| crystal | system | functional | remark | result |
|---|---|---|---|---|
| TiN(111) surface with a full O monolayer at bulk-continuation N sites, one in three O present as O-H | (1,3-cyclohexadiene)(p-cymene)ruthenium adsorbed, slab cell with a surface area of 0.93 nm² | transition-state theory on r2SCAN+rVV10 | not checked against measurements; crowded by its periodic images | kB T² d ln k_des/dT for molecular desorption at 250 °C 1.24 eV; log₁₀ of the Arrhenius prefactor for desorption of the intact molecule, in s⁻¹, at 250 °C 18.4; log10 of the molecular desorption rate constant in s⁻¹ at 150 °C 3.6; log10 of the molecular desorption rate constant in s⁻¹ at 250 °C 6.4; log10 of the molecular desorption rate constant in s⁻¹ at 350 °C 8.3; log10 of the molecular desorption rate constant in s⁻¹ at 450 °C 9.7 |
| a-Si3N4 slab terminated by NH2 (4.3 nm⁻²) and NH (4.3 nm⁻²) | tricarbonyl(trimethylenemethane)ruthenium adsorbed on a full inhibitor layer of phenol (bound by phenol → C6H5O* + H*; 1.7 per nm²), slab cell with a surface area of 1.16 nm² | transition-state theory on HSE06-D3(BJ)//r2SCAN+rVV10 | not checked against measurements; one patch of a glass that a learned potential made; the slab has a lower form; with estimated vibrations | kB T² d ln k_des/dT for molecular desorption at 250 °C 0.73 eV; log10 of the molecular desorption rate constant in s⁻¹ at 150 °C 8.9; log10 of the molecular desorption rate constant in s⁻¹ at 250 °C 10.5; log10 of the molecular desorption rate constant in s⁻¹ at 350 °C 11.6 |
| (2×1)-O/W(110) with 1/2 ML of O at 3-fold sites | tricarbonyl(trimethylenemethane)ruthenium adsorbed on a full inhibitor layer of (dimethylamino)trimethylsilane (bound by SiMe3(NMe2) → SiC3H9* + C2H6N*; 1.2 per nm²), less one molecule per cell,, slab cell with a surface area of 1.70 nm² | transition-state theory on r2SCAN+rVV10 | not checked against measurements; with estimated vibrations | kB T² d ln k_des/dT for molecular desorption at 250 °C 0.68 eV; log₁₀ of the Arrhenius prefactor for desorption of the intact molecule, in s⁻¹, at 250 °C 17.6; log10 of the molecular desorption rate constant in s⁻¹ at 150 °C 9.4; log10 of the molecular desorption rate constant in s⁻¹ at 250 °C 11.0; log10 of the molecular desorption rate constant in s⁻¹ at 350 °C 12.0 |
| amorphous MoO3 with 4.1 OH per nm² (a model of molybdenum's native oxide) | tricarbonyl(trimethylenemethane)ruthenium adsorbed on a full inhibitor layer of aniline (bound by aniline + OH* → C6H6N* + H2O; 2.7 per nm²), less one molecule per cell,, 1.46 nm² cell | transition-state theory on r2SCAN+rVV10 | not checked against measurements; one patch of a glass that a learned potential made; with estimated vibrations | kB T² d ln k_des/dT for molecular desorption at 250 °C 0.88 eV; log₁₀ of the Arrhenius prefactor for desorption of the intact molecule, in s⁻¹, at 250 °C 17.6; log10 of the molecular desorption rate constant in s⁻¹ at 150 °C 7.0; log10 of the molecular desorption rate constant in s⁻¹ at 250 °C 9.1; log10 of the molecular desorption rate constant in s⁻¹ at 350 °C 10.4 |
| clean Ru(0001) | HfCl4 adsorbed on a full inhibitor layer of imidazole (bound by imidazole → C3H3N2* + ½ H2; 4.4 per nm²), slab cell with a surface area of 1.57 nm² | transition-state theory on optB88-vdW//r2SCAN+rVV10 | not checked against measurements; with estimated vibrations | kB T² d ln k_des/dT for molecular desorption at 250 °C 1.51 eV; log10 of the molecular desorption rate constant in s⁻¹ at 150 °C -1.1; log10 of the molecular desorption rate constant in s⁻¹ at 250 °C 2.4; log10 of the molecular desorption rate constant in s⁻¹ at 350 °C 4.7 |
| disordered RuO2 on Ru(0001) with an OH density of 3.8 nm⁻² (ruthenium native-oxide model) | 3-hexyne adsorbed, slab cell with a surface area of 1.57 nm² | transition-state theory on rev-vdW-DF2//r2SCAN+rVV10 | not checked against measurements; its electronic state is in doubt; one patch of a glass that a learned potential made | kB T² d ln k_des/dT for molecular desorption at 250 °C 0.92 eV; log10 of the molecular desorption rate constant in s⁻¹ at 150 °C 8.0; log10 of the molecular desorption rate constant in s⁻¹ at 250 °C 10.1; log10 of the molecular desorption rate constant in s⁻¹ at 350 °C 11.5; log10 of the molecular desorption rate constant in s⁻¹ at 450 °C 12.5 |
| bare WC(0001), W termination | tetrakis(dimethylamido)hafnium adsorbed on a full inhibitor layer of aniline (bound by aniline → C6H6N* + ½ H2; 3.4 per nm²), slab cell with a surface area of 0.88 nm² | transition-state theory on rev-vdW-DF2//r2SCAN+rVV10 | not checked against measurements; crowded by its periodic images; the layer has a lower form; with estimated vibrations | kB T² d ln k_des/dT for molecular desorption at 250 °C 0.75 eV; log10 of the molecular desorption rate constant in s⁻¹ at 150 °C 10.2; log10 of the molecular desorption rate constant in s⁻¹ at 250 °C 11.9; log10 of the molecular desorption rate constant in s⁻¹ at 350 °C 13.1 |
| a-SiO2 (4.1 OH/nm²) | bis(N,N'-diisopropylacetamidinato)manganese adsorbed on a full inhibitor layer of (dimethylamino)trimethylsilane (bound by SiMe3(NMe2) + H* → SiC3H9* + C2H7N; 2.8 per nm²), less one molecule per cell,, slab cell with a surface area of 1.45 nm² | transition-state theory on r2SCAN+rVV10 | not checked against measurements; crowded by its periodic images; one patch of a glass that a learned potential made; the slab has a lower form; with estimated vibrations | kB T² d ln k_des/dT for molecular desorption at 250 °C 0.78 eV; log₁₀ of the Arrhenius prefactor for desorption of the intact molecule, in s⁻¹, at 250 °C 20.0; log10 of the molecular desorption rate constant in s⁻¹ at 150 °C 10.6; log10 of the molecular desorption rate constant in s⁻¹ at 250 °C 12.4 |
| clean Rh(111) | MoCl5 adsorbed on a full inhibitor layer of butanethiol (bound by BuSH → C4H9S* + ½ H2; 7.0 per nm²), less one molecule per cell,, slab cell with a surface area of 0.99 nm² | transition-state theory on rev-vdW-DF2//r2SCAN+rVV10 | not checked against measurements; each molecule is taken to wait as the bound ion; its electronic state is in doubt; r2SCAN+rVV10's magnetism here may be an artefact; the adsorbed precursor is ionized, so this holds only at about one per cell; the reference layer relaxed to a lower form; with estimated vibrations | kB T² d ln k_des/dT for molecular desorption at 400 °C 1.05 eV; log10 of the molecular desorption rate constant in s⁻¹ at 250 °C 6.7; log10 of the molecular desorption rate constant in s⁻¹ at 400 °C 9.0; log10 of the molecular desorption rate constant in s⁻¹ at 550 °C 10.4 |
| Mo(110), with half a layer of O in threefold hollows (2×1) | MoO2Cl2 adsorbed on a full inhibitor layer of (dimethylamino)trimethylsilane (bound by SiMe3(NMe2) → SiC3H9* + C2H6N*; 1.1 per nm²), less one molecule per cell,, 1.82 nm² cell | transition-state theory on optB88-vdW//r2SCAN+rVV10 | not checked against measurements; with estimated vibrations | kB T² d ln k_des/dT for molecular desorption at 400 °C 2.28 eV; log10 of the molecular desorption rate constant in s⁻¹ at 250 °C -4.1; log10 of the molecular desorption rate constant in s⁻¹ at 400 °C 0.8; log10 of the molecular desorption rate constant in s⁻¹ at 550 °C 3.9 |
| a-Al2O3 (7.2 OH/nm²) | diethylzinc adsorbed on a full inhibitor layer of aniline (bound by aniline + OH* → C6H6N* + H2O; 4.5 per nm²), less one molecule per cell,, slab cell with a surface area of 1.11 nm² | transition-state theory on optB88-vdW//r2SCAN+rVV10 | not checked against measurements; crowded by its periodic images; one patch of a glass that a learned potential made; the slab has a lower form; with estimated vibrations | kB T² d ln k_des/dT for molecular desorption at 250 °C 0.59 eV; log10 of the molecular desorption rate constant in s⁻¹ at 150 °C 9.9; log10 of the molecular desorption rate constant in s⁻¹ at 250 °C 11.3; log10 of the molecular desorption rate constant in s⁻¹ at 350 °C 12.2 |
| Si(110) surface with each topmost Si atom capped by one hydrogen atom | bis(cyclopentadienyl)ruthenium adsorbed, slab cell with a surface area of 1.25 nm² | transition-state theory on r2SCAN+rVV10 | not checked against measurements | kB T² d ln k_des/dT for molecular desorption at 250 °C 0.32 eV; log₁₀ of the Arrhenius prefactor for desorption of the intact molecule, in s⁻¹, at 250 °C 16.1; log10 of the molecular desorption rate constant in s⁻¹ at 150 °C 12.3; log10 of the molecular desorption rate constant in s⁻¹ at 250 °C 13.0 |
| a-HfO2 (6.7 OH/nm²) | HfCl4 adsorbed on a full inhibitor layer of dichlorodimethylsilane (bound by SiMe2Cl2 + H* → SiC2H6Cl* + HCl; 3.3 per nm²), less one molecule per cell,, slab cell with a surface area of 1.19 nm² | transition-state theory on rev-vdW-DF2//r2SCAN+rVV10 | not checked against measurements; one patch of a glass that a learned potential made; with estimated vibrations | kB T² d ln k_des/dT for molecular desorption at 250 °C 0.86 eV; log10 of the molecular desorption rate constant in s⁻¹ at 150 °C 7.7; log10 of the molecular desorption rate constant in s⁻¹ at 250 °C 9.6; log10 of the molecular desorption rate constant in s⁻¹ at 350 °C 10.9 |
| clean Pt(111) | (1,3-cyclohexadiene)(p-cymene)ruthenium adsorbed, slab cell with a surface area of 1.07 nm² | transition-state theory on rev-vdW-DF2//r2SCAN+rVV10 | this method missed its lab check on desorption; crowded by its periodic images; its electronic state is in doubt; the adsorbed molecule has a nearly broken bond | kB T² d ln k_des/dT for molecular desorption at 250 °C 2.74 eV; log10 of the molecular desorption rate constant in s⁻¹ at 150 °C -12.2; log10 of the molecular desorption rate constant in s⁻¹ at 250 °C -6.0; log10 of the molecular desorption rate constant in s⁻¹ at 350 °C -1.7; log10 of the molecular desorption rate constant in s⁻¹ at 450 °C 1.3 |
| amorphous WO3 with 4.1 OH per nm² (a model of tungsten's native oxide), carrying the product of O-H* + Mo(cht)(CO)3 → O-Mo(CO)3(cht·H)* | H2 adsorbed, 1.46 nm² cell | transition-state theory on HSE06-D3(BJ)//r2SCAN+rVV10 | not checked against measurements; one patch of a glass that a learned potential made; the precursor's own reaction is doubtful | kB T² d ln k_des/dT for molecular desorption at 250 °C 0.03 eV; log10 of the molecular desorption rate constant in s⁻¹ at 150 °C 12.0; log10 of the molecular desorption rate constant in s⁻¹ at 250 °C 12.1; log10 of the molecular desorption rate constant in s⁻¹ at 350 °C 12.1; log10 of the molecular desorption rate constant in s⁻¹ at 450 °C 12.1 |
| OH-terminated 4H-SiC(0001) (one OH per surface Si atom) | tetrakis(ethylmethylamido)hafnium adsorbed, slab cell with a surface area of 1.80 nm² | transition-state theory on HSE06-D3(BJ)//r2SCAN+rVV10 | not checked against measurements; on the hexagonally stacked one of this polytype's two terraces | kB T² d ln k_des/dT for molecular desorption at 250 °C 0.73 eV; log10 of the molecular desorption rate constant in s⁻¹ at 150 °C 10.9; log10 of the molecular desorption rate constant in s⁻¹ at 250 °C 12.6 |
| Si0.5Ge0.5(100), with OH on each dimer's Si and H on its Ge, on alternate sides of the row | bis(ethylcyclopentadienyl)ruthenium adsorbed on a full inhibitor layer of (dimethylamino)trimethylsilane (bound by SiMe3(NMe2) + H* → SiC3H9* + C2H7N; 3.3 per nm²), less one molecule per cell,, 1.22 nm² cell | transition-state theory on HSE06-D3(BJ)//r2SCAN+rVV10 | not checked against measurements; one random arrangement of the alloy; with estimated vibrations | kB T² d ln k_des/dT for molecular desorption at 250 °C 0.88 eV; log10 of the molecular desorption rate constant in s⁻¹ at 150 °C 7.7; log10 of the molecular desorption rate constant in s⁻¹ at 250 °C 9.8; log10 of the molecular desorption rate constant in s⁻¹ at 350 °C 11.1 |
| rutile SnO2(110) with 4.7 nm⁻² terminal OH and 4.7 nm⁻² bridging OH | (cyclopentadienyl)tris(dimethylamido)hafnium adsorbed, slab cell with a surface area of 1.29 nm² | transition-state theory on HSE06-D3(BJ)//r2SCAN+rVV10 | not checked against measurements; an electron probably moves on adsorption; sensitive to the slab's thickness | kB T² d ln k_des/dT for molecular desorption at 250 °C 0.90 eV; log10 of the molecular desorption rate constant in s⁻¹ at 150 °C 8.3; log10 of the molecular desorption rate constant in s⁻¹ at 250 °C 10.4; log10 of the molecular desorption rate constant in s⁻¹ at 350 °C 11.8; log10 of the molecular desorption rate constant in s⁻¹ at 450 °C 12.7 |
| bare Cu(111) | (1-ethyl-1,4-cyclohexadiene)(ethylbenzene)ruthenium adsorbed on a full inhibitor layer of acetylacetone (enol) (bound by Hacac → C5H7O2* + ½ H2; 2.7 per nm²), less one molecule per cell,, 1.48 nm² cell | transition-state theory on r2SCAN+rVV10 | not checked against measurements; the inhibitors move aside, over an unknown barrier; with estimated vibrations | kB T² d ln k_des/dT for molecular desorption at 250 °C 1.08 eV; log₁₀ of the Arrhenius prefactor for desorption of the intact molecule, in s⁻¹, at 250 °C 19.1; log10 of the molecular desorption rate constant in s⁻¹ at 150 °C 6.2; log10 of the molecular desorption rate constant in s⁻¹ at 250 °C 8.7; log10 of the molecular desorption rate constant in s⁻¹ at 350 °C 10.3 |
| 1 ML H(fcc)/Co(0001) | bis(ethylcyclopentadienyl)ruthenium adsorbed, slab cell with a surface area of 0.84 nm² | transition-state theory on optB88-vdW//r2SCAN+rVV10 | not checked against measurements; another reaction may be faster; crowded by its periodic images | kB T² d ln k_des/dT for molecular desorption at 250 °C 1.09 eV; log10 of the molecular desorption rate constant in s⁻¹ at 150 °C 4.1; log10 of the molecular desorption rate constant in s⁻¹ at 250 °C 6.6; log10 of the molecular desorption rate constant in s⁻¹ at 350 °C 8.2; log10 of the molecular desorption rate constant in s⁻¹ at 450 °C 9.4 |
| wurtzite CoO(0001) with 5.7 bridging OH per nm² (a model of cobalt's native oxide), carrying the product of Ru(EtCp)2 → C14H17Ru* + H* (by C-H scission, and then H2O leaves to the gas, taking the surface's OH with it) | H2 adsorbed, slab cell with a surface area of 1.40 nm² | transition-state theory on optB88-vdW//r2SCAN+rVV10 | not checked against measurements; the precursor's own reaction is doubtful; this method nearly closes the oxide's gap | kB T² d ln k_des/dT for molecular desorption at 250 °C 0.04 eV; log10 of the molecular desorption rate constant in s⁻¹ at 150 °C 12.2; log10 of the molecular desorption rate constant in s⁻¹ at 250 °C 12.3; log10 of the molecular desorption rate constant in s⁻¹ at 350 °C 12.4; log10 of the molecular desorption rate constant in s⁻¹ at 450 °C 12.4 |
| hydroxylated monoclinic ZrO2(-111), with 4.5 bridging OH per nm², carrying the product of O-H* + MoO2(acac)2 → O-MoO2(acac)* + Hacac | H2 adsorbed, slab cell with a surface area of 1.33 nm² | transition-state theory on optB88-vdW//r2SCAN+rVV10 | not checked against measurements | kB T² d ln k_des/dT for molecular desorption at 250 °C 0.07 eV; log10 of the molecular desorption rate constant in s⁻¹ at 150 °C 12.9; log10 of the molecular desorption rate constant in s⁻¹ at 250 °C 13.0 |
| Cu2O(100) with 5.6 bridging OH per nm² (a model of copper's native oxide), carrying the product of Mo(cht)(CO)3 → Mo(cht)(CO)2* + CO | H2 adsorbed, slab cell with a surface area of 1.43 nm² | transition-state theory on HSE06-D3(BJ)//r2SCAN+rVV10 | not checked against measurements; the reference surface relaxed to a lower form | kB T² d ln k_des/dT for molecular desorption at 250 °C 0.03 eV; log10 of the molecular desorption rate constant in s⁻¹ at 150 °C 12.2; log10 of the molecular desorption rate constant in s⁻¹ at 250 °C 12.3; log10 of the molecular desorption rate constant in s⁻¹ at 350 °C 12.3; log10 of the molecular desorption rate constant in s⁻¹ at 450 °C 12.3 |
| clean Ir(111) | MoCl5 adsorbed on a full inhibitor layer of (dimethylamino)trimethylsilane (bound by SiMe3(NMe2) → SiC5H14N* + ½ H2; 1.9 per nm²), less one molecule per cell,, slab cell with a surface area of 1.59 nm² | transition-state theory on r2SCAN+rVV10 | not checked against measurements; with estimated vibrations | kB T² d ln k_des/dT for molecular desorption at 400 °C 4.28 eV; log₁₀ of the Arrhenius prefactor for desorption of the intact molecule, in s⁻¹, at 400 °C 19.1; log10 of the molecular desorption rate constant in s⁻¹ at 250 °C -22.2; log10 of the molecular desorption rate constant in s⁻¹ at 400 °C -13.0; log10 of the molecular desorption rate constant in s⁻¹ at 550 °C -7.2 |